First-principles data

r2SCAN predicts that the Σ = 33 (554) symmetric tilt boundary about the [1-10] axis in fcc Cu (remark: not checked against measurements) has a work of separation of the perfect crystal along the grain boundary planes of 3.35 J/m2.